Simulation summary

lithium superoxide (LiO2) (space group Fm-3m, cubic) | r2SCAN meta-GGA | density of states within about 0.2 eV of the Fermi level 0.694 states/eV per atom | mean Fermi velocity 6.158 10⁵ m/s | energy relative to the Pnnm structure 1098 meV/atom
Sr3Pd (space group P6322) | DFT (PBEsol) (remark: doubtful: the average over energy may be far from the value at the Fermi level itself, and can even change the other way) | density of states within about 0.2 eV of the Fermi level 0.504 states/eV per atom